Relaxed structures from a DFT study of Os on Ru's site at the coherent twin boundary on (10-11) in Ru (P63/mmc)

They can include metastable forms and reference structures, such as a clean host or a free molecule. Learned potentials proposed many of the starting structures, and made any amorphous part.

A guest at one site (OsRu251), relaxed in r2SCAN:
252
Lattice="0 -9.7272 0 9.465 4.8636 0 0 0 37.0777" pbc="T T T"
Ru 2.704 -4.648 0.801
Ru 5.41 -4.645 0.804
Ru 8.113 -4.647 0.803
Ru 1.35 0.218 0.806
Ru 4.058 0.218 0.806
Ru 6.761 0.216 0.803
Ru 9.463 0.218 0.804
Ru -0.001 -7.265 1.142
Os 2.704 -7.266 1.145
Ru 1.35 -2.403 1.146
Ru 4.058 -2.403 1.146
Ru 6.758 -2.402 1.145
Ru 5.409 2.462 1.142
Ru 8.116 2.461 1.145
Ru 1.35 -5.773 2.853
Ru 4.059 -5.773 2.853
Ru 6.761 -5.771 2.852
Ru 0.001 -0.907 2.854
Ru 2.704 -0.911 2.853
Ru 5.408 -0.907 2.854
Ru 8.112 -0.907 2.852
Ru 1.354 -8.394 3.201
Ru 0 -3.528 3.199
Ru 2.704 -3.53 3.199
Ru 5.409 -3.528 3.199
Ru 8.113 -3.529 3.199
Ru 4.055 1.333 3.201
Ru 6.76 1.335 3.199
Ru 0.001 -6.907 4.921
Ru 2.704 -6.906 4.924
Ru 5.408 -6.907 4.921
Ru 1.352 -2.043 4.921
Ru 4.057 -2.043 4.921
Ru 6.762 -2.044 4.92
Ru 8.111 2.82 4.92
Ru 1.353 -4.66 5.243
Ru 4.056 -4.66 5.243
Ru 6.76 -4.66 5.241
Ru 9.463 -4.662 5.243
Ru 2.704 0.203 5.241
Ru 5.41 0.202 5.243
Ru 8.113 0.203 5.241
Ru 1.352 -8.035 6.94
Ru 0 -3.171 6.941
Ru 2.704 -3.17 6.941
Ru 5.409 -3.171 6.941
Ru 8.112 -3.171 6.941
Ru 4.057 1.692 6.94
Ru 6.762 1.693 6.941
Ru 0 -5.749 7.331
Ru 2.704 -5.748 7.332
Ru 5.409 -5.749 7.331
Ru 1.352 -0.886 7.331
Ru 4.056 -0.886 7.331
Ru 6.76 -0.885 7.33
Ru 8.113 3.978 7.33
Ru 0 -9.183 9.218
Ru 1.352 -6.943 9.217
Ru 4.056 -6.943 9.217
Ru 1.352 -4.32 9.217
Ru 4.057 -4.32 9.217
Ru 6.761 -4.319 9.217
Ru 0 -2.079 9.218
Ru 2.704 -2.079 9.218
Ru 5.409 -2.079 9.218
Ru 8.113 -2.079 9.218
Ru 2.704 0.544 9.218
Ru 5.408 0.544 9.218
Ru 8.113 0.544 9.217
Ru 6.761 2.784 9.218
Ru 0 -5.749 11.104
Ru 2.704 -5.749 11.104
Ru 5.409 -5.749 11.104
Ru 1.352 -0.885 11.104
Ru 4.056 -0.885 11.104
Ru 6.761 -0.885 11.104
Ru 8.113 3.978 11.104
Ru 1.352 -8.034 11.494
Ru 0 -3.171 11.495
Ru 2.704 -3.171 11.495
Ru 5.409 -3.171 11.495
Ru 8.113 -3.171 11.494
Ru 4.056 1.693 11.494
Ru 6.761 1.693 11.494
Ru 0 -9.524 13.194
Ru 1.352 -4.661 13.194
Ru 4.056 -4.661 13.194
Ru 6.761 -4.661 13.194
Ru 2.704 0.203 13.194
Ru 5.409 0.203 13.194
Ru 8.113 0.203 13.194
Ru 0 -6.907 13.514
Ru 2.704 -6.907 13.514
Ru 5.409 -6.907 13.514
Ru 1.352 -2.044 13.514
Ru 4.056 -2.044 13.514
Ru 6.761 -2.044 13.514
Ru 8.113 2.82 13.514
Ru 1.352 -8.393 15.235
Ru 0 -3.53 15.235
Ru 2.704 -3.53 15.235
Ru 5.409 -3.53 15.235
Ru 8.113 -3.529 15.235
Ru 4.056 1.334 15.235
Ru 6.761 1.334 15.235
Ru 1.352 -5.772 15.581
Ru 4.056 -5.772 15.581
Ru 6.761 -5.772 15.581
Ru 0 -0.908 15.581
Ru 2.704 -0.908 15.581
Ru 5.409 -0.908 15.581
Ru 8.113 -0.908 15.581
Ru 0 -7.266 17.288
Ru 2.704 -7.266 17.288
Ru 1.352 -2.403 17.288
Ru 4.056 -2.403 17.288
Ru 6.761 -2.403 17.288
Ru 5.409 2.461 17.288
Ru 8.113 2.461 17.288
Ru 0 -4.647 17.629
Ru 2.704 -4.647 17.63
Ru 5.409 -4.647 17.629
Ru 8.113 -4.647 17.63
Ru 1.352 0.216 17.629
Ru 4.056 0.216 17.629
Ru 6.761 0.216 17.63
Ru 1.352 -6.138 19.343
Ru 4.056 -6.138 19.343
Ru 6.761 -6.138 19.343
Ru 0 -1.274 19.343
Ru 2.704 -1.274 19.343
Ru 5.409 -1.274 19.343
Ru 8.113 -1.274 19.343
Ru 0 -8.382 19.684
Ru 1.352 -3.519 19.684
Ru 4.056 -3.519 19.684
Ru 6.761 -3.519 19.684
Ru 2.704 1.345 19.684
Ru 5.409 1.345 19.684
Ru 8.113 1.345 19.684
Ru 0 -5.013 21.391
Ru 2.704 -5.013 21.391
Ru 5.409 -5.013 21.391
Ru 8.113 -5.013 21.391
Ru 1.352 -0.15 21.391
Ru 4.056 -0.15 21.391
Ru 6.761 -0.15 21.391
Ru 1.352 -7.256 21.738
Ru 4.056 -7.256 21.738
Ru 0 -2.392 21.738
Ru 2.704 -2.392 21.738
Ru 5.409 -2.392 21.738
Ru 8.113 -2.392 21.738
Ru 6.761 2.472 21.738
Ru 0 -8.741 23.458
Ru 1.352 -3.878 23.458
Ru 4.056 -3.878 23.458
Ru 6.761 -3.878 23.458
Ru 2.704 0.986 23.458
Ru 5.409 0.986 23.458
Ru 8.113 0.986 23.458
Ru 0 -6.124 23.779
Ru 2.704 -6.124 23.779
Ru 5.409 -6.124 23.779
Ru 1.352 -1.261 23.779
Ru 4.056 -1.261 23.779
Ru 6.761 -1.261 23.779
Ru 8.113 3.603 23.779
Ru 1.352 -7.614 25.478
Ru 4.056 -7.614 25.478
Ru 0 -2.751 25.478
Ru 2.704 -2.751 25.478
Ru 5.409 -2.751 25.478
Ru 8.113 -2.751 25.478
Ru 6.761 2.113 25.478
Ru 1.352 -5.036 25.868
Ru 4.056 -5.036 25.868
Ru 6.761 -5.036 25.869
Ru 0 -0.173 25.868
Ru 2.704 -0.173 25.869
Ru 5.409 -0.173 25.868
Ru 8.113 -0.173 25.869
Ru 1.352 -8.706 27.755
Ru 0 -6.466 27.755
Ru 2.704 -6.466 27.755
Ru 5.409 -6.466 27.755
Ru 0 -3.842 27.755
Ru 2.704 -3.842 27.755
Ru 5.409 -3.842 27.755
Ru 8.113 -3.842 27.755
Ru 1.352 -1.602 27.755
Ru 4.056 -1.602 27.755
Ru 6.761 -1.602 27.755
Ru 4.056 1.021 27.755
Ru 6.761 1.021 27.755
Ru 8.113 3.261 27.755
Ru 1.352 -5.036 29.641
Ru 4.056 -5.036 29.641
Ru 6.761 -5.036 29.642
Ru 0 -0.173 29.642
Ru 2.704 -0.172 29.642
Ru 5.409 -0.173 29.642
Ru 8.113 -0.172 29.642
Ru 1.352 -7.615 30.032
Ru 4.056 -7.615 30.032
Ru 0 -2.751 30.032
Ru 2.704 -2.751 30.032
Ru 5.408 -2.751 30.032
Ru 8.113 -2.75 30.031
Ru 6.76 2.113 30.031
Ru 0 -6.124 31.73
Ru 2.704 -6.124 31.732
Ru 5.408 -6.124 31.73
Ru 1.352 -1.261 31.731
Ru 4.056 -1.261 31.731
Ru 6.761 -1.261 31.731
Ru 8.113 3.603 31.731
Ru 0 -8.741 32.051
Ru 1.352 -3.877 32.052
Ru 4.057 -3.877 32.052
Ru 6.76 -3.878 32.052
Ru 2.704 0.985 32.051
Ru 5.408 0.986 32.051
Ru 8.113 0.985 32.052
Ru 1.352 -7.255 33.773
Ru 4.057 -7.255 33.773
Ru 0 -2.392 33.772
Ru 2.704 -2.393 33.774
Ru 5.409 -2.392 33.772
Ru 8.113 -2.392 33.772
Ru 6.76 2.472 33.772
Ru 2.704 -5.014 34.119
Ru 5.41 -5.012 34.117
Ru 8.113 -5.014 34.119
Ru 1.351 -0.151 34.119
Ru 4.057 -0.151 34.119
Ru 6.76 -0.15 34.119
Ru 9.464 -0.148 34.117
Ru 1.352 -3.519 35.827
Ru 4.057 -3.519 35.827
Ru 6.761 -3.519 35.826
Ru 9.463 -3.52 35.824
Ru 2.704 1.347 35.826
Ru 5.411 1.343 35.824
Ru 8.113 1.344 35.826
Ru 1.349 -6.138 36.169
Ru 4.059 -6.138 36.169
Ru 6.76 -6.138 36.168
Ru 0 -1.274 36.166
Ru 2.704 -1.274 36.168
Ru 5.409 -1.274 36.166
Ru 8.114 -1.275 36.168

A guest at one site (OsRu251), relaxed in r2SCAN:
252
Lattice="0 -9.7272 0 9.465 4.8636 0 0 0 37.0777" pbc="T T T"
Ru 2.706 -4.647 0.803
Ru 5.406 -4.648 0.804
Ru 8.112 -4.649 0.807
Os 1.352 0.216 0.804
Ru 4.057 0.215 0.807
Ru 6.763 0.216 0.804
Ru 9.463 0.217 0.803
Ru 2.706 -7.268 1.144
Ru 1.352 -2.402 1.148
Ru 4.058 -2.405 1.145
Ru 6.761 -2.403 1.146
Ru 9.463 -2.404 1.144
Ru 5.408 2.461 1.146
Ru 8.111 2.459 1.145
Ru 1.352 -5.772 2.852
Ru 4.056 -5.771 2.855
Ru 6.761 -5.771 2.852
Ru 2.707 -0.908 2.851
Ru 5.408 -0.907 2.852
Ru 8.113 -0.908 2.855
Ru 9.462 3.956 2.851
Ru 1.352 -8.395 3.2
Ru 0 -3.529 3.199
Ru 2.704 -3.529 3.199
Ru 5.409 -3.529 3.2
Ru 8.111 -3.528 3.202
Ru 4.059 1.336 3.202
Ru 6.761 1.334 3.2
Ru -0.001 -6.906 4.921
Ru 2.705 -6.906 4.921
Ru 5.408 -6.907 4.921
Ru 1.352 -2.043 4.92
Ru 4.058 -2.045 4.922
Ru 6.761 -2.043 4.921
Ru 8.111 2.818 4.922
Ru -0.001 -9.524 5.241
Ru 1.352 -4.66 5.24
Ru 4.056 -4.66 5.242
Ru 6.761 -4.661 5.241
Ru 2.705 0.203 5.241
Ru 5.408 0.203 5.241
Ru 8.113 0.203 5.242
Ru 1.352 -8.033 6.941
Ru 0 -3.171 6.94
Ru 2.704 -3.171 6.94
Ru 5.408 -3.17 6.94
Ru 8.113 -3.171 6.941
Ru 4.056 1.693 6.941
Ru 6.761 1.693 6.94
Ru 0 -5.749 7.331
Ru 2.704 -5.749 7.331
Ru 5.408 -5.748 7.331
Ru 1.352 -0.885 7.33
Ru 4.057 -0.885 7.332
Ru 6.761 -0.885 7.331
Ru 8.113 3.979 7.332
Ru 0 -9.183 9.217
Ru 1.352 -6.943 9.218
Ru 4.057 -6.943 9.217
Ru 1.352 -4.319 9.218
Ru 4.056 -4.319 9.218
Ru 6.761 -4.32 9.218
Ru 0 -2.079 9.217
Ru 2.704 -2.079 9.217
Ru 5.409 -2.079 9.217
Ru 8.113 -2.079 9.217
Ru 2.704 0.544 9.217
Ru 5.408 0.544 9.218
Ru 8.113 0.544 9.218
Ru 6.761 2.784 9.217
Ru 0 -5.749 11.104
Ru 2.704 -5.749 11.104
Ru 5.409 -5.749 11.104
Ru 1.352 -0.885 11.104
Ru 4.056 -0.885 11.104
Ru 6.761 -0.885 11.104
Ru 8.113 3.978 11.104
Ru 1.352 -8.034 11.495
Ru 0 -3.171 11.494
Ru 2.704 -3.171 11.494
Ru 5.409 -3.171 11.494
Ru 8.113 -3.171 11.494
Ru 4.056 1.693 11.494
Ru 6.761 1.693 11.494
Ru 0 -9.524 13.194
Ru 1.352 -4.661 13.194
Ru 4.056 -4.661 13.194
Ru 6.761 -4.661 13.193
Ru 2.704 0.203 13.194
Ru 5.409 0.203 13.193
Ru 8.113 0.203 13.194
Ru 0 -6.907 13.514
Ru 2.704 -6.907 13.514
Ru 5.409 -6.907 13.514
Ru 1.352 -2.044 13.514
Ru 4.056 -2.044 13.514
Ru 6.761 -2.044 13.514
Ru 8.113 2.82 13.514
Ru 1.352 -8.393 15.235
Ru 0 -3.529 15.235
Ru 2.704 -3.529 15.235
Ru 5.409 -3.53 15.235
Ru 8.113 -3.529 15.235
Ru 4.056 1.334 15.235
Ru 6.761 1.334 15.235
Ru 1.352 -5.772 15.581
Ru 4.056 -5.772 15.581
Ru 6.761 -5.772 15.581
Ru 0 -0.908 15.581
Ru 2.704 -0.908 15.581
Ru 5.409 -0.908 15.581
Ru 8.113 -0.908 15.581
Ru 0 -7.266 17.288
Ru 2.704 -7.266 17.288
Ru 1.352 -2.403 17.288
Ru 4.056 -2.403 17.288
Ru 6.761 -2.403 17.288
Ru 5.409 2.461 17.288
Ru 8.113 2.461 17.288
Ru 0 -4.647 17.629
Ru 2.704 -4.647 17.629
Ru 5.409 -4.647 17.629
Ru 8.113 -4.647 17.629
Ru 1.352 0.216 17.629
Ru 4.056 0.216 17.629
Ru 6.761 0.216 17.629
Ru 1.352 -6.138 19.343
Ru 4.056 -6.138 19.343
Ru 6.761 -6.138 19.343
Ru 0 -1.274 19.343
Ru 2.704 -1.274 19.343
Ru 5.409 -1.274 19.343
Ru 8.113 -1.274 19.343
Ru 0 -8.382 19.684
Ru 1.352 -3.519 19.684
Ru 4.056 -3.519 19.684
Ru 6.761 -3.519 19.684
Ru 2.704 1.345 19.684
Ru 5.409 1.345 19.684
Ru 8.113 1.345 19.684
Ru 0 -5.013 21.391
Ru 2.704 -5.013 21.391
Ru 5.409 -5.013 21.391
Ru 8.113 -5.013 21.391
Ru 1.352 -0.15 21.391
Ru 4.056 -0.15 21.391
Ru 6.761 -0.15 21.391
Ru 1.352 -7.256 21.737
Ru 4.056 -7.256 21.737
Ru 0 -2.392 21.738
Ru 2.704 -2.392 21.738
Ru 5.409 -2.392 21.738
Ru 8.113 -2.392 21.737
Ru 6.761 2.472 21.738
Ru 0 -8.741 23.458
Ru 1.352 -3.878 23.458
Ru 4.056 -3.878 23.458
Ru 6.761 -3.878 23.458
Ru 2.704 0.986 23.458
Ru 5.409 0.986 23.458
Ru 8.113 0.986 23.458
Ru 0 -6.124 23.779
Ru 2.704 -6.124 23.779
Ru 5.409 -6.124 23.779
Ru 1.352 -1.261 23.779
Ru 4.056 -1.261 23.779
Ru 6.761 -1.261 23.779
Ru 8.113 3.603 23.779
Ru 1.352 -7.614 25.478
Ru 4.056 -7.614 25.478
Ru 0 -2.751 25.478
Ru 2.704 -2.751 25.478
Ru 5.409 -2.751 25.478
Ru 8.113 -2.751 25.478
Ru 6.761 2.113 25.478
Ru 1.352 -5.036 25.868
Ru 4.056 -5.036 25.868
Ru 6.761 -5.036 25.868
Ru 0 -0.173 25.868
Ru 2.704 -0.173 25.868
Ru 5.409 -0.173 25.868
Ru 8.113 -0.173 25.868
Ru 1.352 -8.706 27.755
Ru 0 -6.466 27.755
Ru 2.704 -6.466 27.755
Ru 5.409 -6.466 27.755
Ru 0 -3.842 27.755
Ru 2.704 -3.842 27.755
Ru 5.409 -3.842 27.755
Ru 8.113 -3.842 27.755
Ru 1.352 -1.602 27.755
Ru 4.056 -1.602 27.755
Ru 6.761 -1.602 27.755
Ru 4.056 1.021 27.755
Ru 6.761 1.021 27.755
Ru 8.113 3.261 27.755
Ru 1.352 -5.036 29.641
Ru 4.057 -5.036 29.641
Ru 6.761 -5.036 29.641
Ru 0 -0.173 29.642
Ru 2.704 -0.173 29.642
Ru 5.408 -0.173 29.641
Ru 8.113 -0.173 29.641
Ru 1.352 -7.615 30.032
Ru 4.056 -7.614 30.032
Ru 0 -2.751 30.032
Ru 2.705 -2.751 30.032
Ru 5.409 -2.751 30.032
Ru 8.113 -2.751 30.032
Ru 6.76 2.113 30.032
Ru 0 -6.124 31.731
Ru 2.704 -6.124 31.731
Ru 5.408 -6.125 31.732
Ru 1.352 -1.262 31.73
Ru 4.057 -1.261 31.731
Ru 6.761 -1.261 31.732
Ru 8.113 3.603 31.731
Ru 0 -8.741 32.052
Ru 1.352 -3.879 32.051
Ru 4.056 -3.878 32.051
Ru 6.76 -3.878 32.051
Ru 2.704 0.986 32.052
Ru 5.409 0.986 32.051
Ru 8.113 0.986 32.051
Ru 1.352 -7.256 33.773
Ru 4.058 -7.254 33.771
Ru 0.001 -2.393 33.771
Ru 2.703 -2.393 33.771
Ru 5.408 -2.393 33.773
Ru 8.111 -2.391 33.771
Ru 6.761 2.471 33.773
Ru 0 -5.014 34.119
Ru 2.704 -5.014 34.119
Ru 5.41 -5.014 34.119
Ru 8.113 -5.014 34.119
Ru 1.352 -0.151 34.116
Ru 4.056 -0.15 34.119
Ru 6.759 -0.15 34.119
Ru 0.002 -8.381 35.825
Ru 1.352 -3.518 35.827
Ru 4.057 -3.52 35.827
Ru 6.761 -3.519 35.827
Ru 2.702 1.346 35.825
Ru 5.408 1.344 35.827
Ru 8.112 1.343 35.827
Ru 1.352 -6.134 36.167
Ru 4.055 -6.139 36.167
Ru 6.76 -6.138 36.168
Ru 2.706 -1.272 36.167
Ru 5.409 -1.275 36.168
Ru 8.114 -1.275 36.167
Ru 9.463 3.591 36.167
